Pb4Zn3Se7 (space group R3m, no. 160) by GGA-PBEsol -> density 7.883 g/cm³, mean distance to the nearest neighbour 2.825 Å, lattice constant a 4.031 Å, lattice constant c 70.84 Å, mean distance from the Se site to its 6 nearest neighbours 2.882 Å
CoAg4Cu3 (space group P3m1, no. 156), biaxially strained by +0.75% in the (10-10) plane by EAM (force field) -> energy relative to the unstrained cell 0.806 meV/atom, mean in-plane stress, positive in tension 1.161 GPa